{"formula": "Ba2PtAu6Zn", "sg": "C2/m", "xc": "r2SCAN", "occupation n_3d per Zn atom": 10, "barycentre of the filled part of the Zn 3d band referenced to the Fermi energy [eV]": -7.63}
{"formula": "tetragonal Ca9Al4", "sg": "I4/m", "xc": "r2SCAN", "occupation n_3p per Al atom": 3.5, "barycentre of the filled part of the Al 3p band referenced to the Fermi energy [eV]": -0.98}